At the HSE06 on r²SCAN geometries level, a Ga atom (bonded to 4 O; 3.91 Å from the defect) at interstitial H (charge +1; as a hydroxyl; nearest metals In at 2.5 Å, Zn at 2.5 Å, In at 2.7 Å, In at 2.7 Å and Zn at 2.7 Å) in amorphous In-Ga-Zn-O (In:Ga:Zn = 1:1:2) (remark: such values missed their lab check; a learned potential made the glass) shows a ⁷¹Ga quadrupolar coupling constant C_Q of 25.0 MHz. According to HSE06 on r²SCAN geometries, a Ga atom (with a share of the trapped electrons; neighbours O at 1.86, 1.91 and 1.97 Å; nearest metal Ga at 2.63 Å; 1.52 Å from the defect) at an O vacancy (charge 0; the missing O was bonded to 2 Ga and 1 Zn; nearest metals Ga at 1.4 Å, Ga at 1.5 Å, Zn at 2.1 Å, Ga at 2.8 Å and Ga at 3.7 Å) in amorphous In-Ga-Zn-O (In:Ga:Zn = 2:1:1) (remark: such values missed their lab check; a learned potential made the glass; the sign means little, as η is near 1) has a ⁷¹Ga quadrupolar coupling constant C_Q of 18.9 MHz and an electric field gradient asymmetry parameter of 0.96.